First-principles data

Formula, Symmetry, Theory, Remark, Formation enthalpy [eV/atom]
NbNi4Pt, "F-43m, No. 216", DFT (PBEsol), -, -0.39
AlCaMgPt2, "I-4m2, No. 119", DFT (PBEsol), -, -0.85
orthorhombic B2CU, -, PET-MAD-S 1.6 (machine-learned potential), -, -0.52
AlCo2Zr2, "P4/mbm, No. 127", SOGGA, doubtful: it includes the strain energy of another functional's geometry, -0.43